{"compound": "Cs", "system": "film with its surfaces parallel to the (110) planes, thickness of about 8 Å, with substitution of the outermost Cs by Cd", "method": "PBEsol", "density of states within about 0.2 eV of the Fermi level [states/eV per atom]": 0.916}
{"compound": "Heusler LuCu2In", "space_group": "Fm-3m", "system": "(110) surface, 9.3 Å film", "method": "PBE", "density of states within about 0.2 eV of the Fermi level [states/eV per atom]": 0.528}
{"compound": "AgPd2Ti", "space_group": "Pmmn, #59", "system": "(100) face, 4.6 Å thin film", "method": "PBE", "density of states within about 0.2 eV of the Fermi level [states/eV per atom]": 0.646}
{"compound": "CoNiW2", "space_group": "Pmmm, #47", "system": "(110) face, 4.3 Å thin film", "method": "PBE", "density of states within about 0.2 eV of the Fermi level [states/eV per atom]": 1.218}
{"compound": "Au", "system": "film with its surfaces parallel to the (110) planes, ca. 9 Å thick", "method": "rSCAN", "density of states within about 0.2 eV of the Fermi level [states/eV per atom]": 0.299}
{"compound": "Ge3Si3C2", "space_group": "P3m1", "method": "PBEsol", "density of states within about 0.2 eV of the Fermi level [states/eV per atom]": 0.290}
{"compound": "CoNiPd", "space_group": "P3m1, #156", "system": "(11-20) face, 3.9 Å thin film", "method": "PBEsol", "density of states within about 0.2 eV of the Fermi level [states/eV per atom]": 1.394, "spin polarisation near the Fermi level [%]": -73.85, "largest spin moment on one atom [μB]": 2.009}
{"compound": "CTaTi", "space_group": "P3m1, #156", "system": "(11-20) face, 9.2 Å thin film", "method": "PBEsol", "density of states within about 0.2 eV of the Fermi level [states/eV per atom]": 0.773}
{"compound": "Al6CuPt2", "space_group": "I4/mmm, #139", "method": "r2SCAN", "density of states within about 0.2 eV of the Fermi level [states/eV per atom]": 0.347}
{"compound": "Ag2Li", "space_group": "P2/m, #10", "method": "PBE+D3", "density of states within about 0.2 eV of the Fermi level [states/eV per atom]": 0.273}
{"compound": "LaNiC2", "space_group": "Amm2", "method": "PBE", "density of states within about 0.2 eV of the Fermi level [states/eV per atom]": 0.524, "mean Fermi velocity [10⁵ m/s]": 2.858}
{"compound": "ZrHfN2", "space_group": "P4/mmm", "method": "r2SCAN", "density of states within about 0.2 eV of the Fermi level [states/eV per atom]": 0.299, "mean Fermi velocity [10⁵ m/s]": 10.54}